When orthorhombic Sn2InNa (010) [P212121, no. 19] is calculated with r²SCAN, the γ_surf is 0.52 J/m². When rutile titanium dioxide (100) [P42/mnm, no. 136] is calculated with r2SCAN+U+rVV10, the γ_surf is 1.24 J/m². In the lab, TiO2 (rutile, P42/mnm) shows a mean surface energy of 2.2 J/m² (surface enthalpy). When TiP-type zirconium monophosphide (10-12) is calculated with r²SCAN, the γ_surf is 1.69 J/m². When rhombohedral Fe3MnZr2 (10-14) [R-3m, no. 166] is calculated with r²SCAN, the γ_surf is 2.35 J/m². We ran r2SCAN+rVV10 on tetragonal In2BeTe4 (110) [I-4, no. 82] (remark: may be polar) and found that its γ_surf is 0.55 J/m². When the (101) surface of Li3AgSe2 [Ibam] is calculated with r²SCAN, the γ_surf is 0.46 J/m². We ran r2SCAN+D4 on monoclinic Sb2C4O5F12 (041) [C2/c, no. 15] and found that its γ_surf is 0.10 J/m². When the (110) surface of CuCd2GaTe4 [I-42m] is calculated with r²SCAN, the γ_surf is 0.30 J/m². When the (110) surface of alpha-MnMoO4 [C2/m] is calculated with r²SCAN, the γ_surf is 0.26 J/m². We ran r²SCAN on a (211)-oriented surface of tetragonal ditungsten boride (W2B) [I4/mcm, no. 140] and found that its γ_surf is 3.28 J/m². We ran r²SCAN on a (11-26)-oriented surface of rhombohedral magnesium zirconate (MgZrO3) [R3c, no. 161] and found that its γ_surf is 1.78 J/m². When the (010) surface of Cd4ZnSe5 [Cmc21] is calculated with r2SCAN+rVV10, the γ_surf is 0.44 J/m².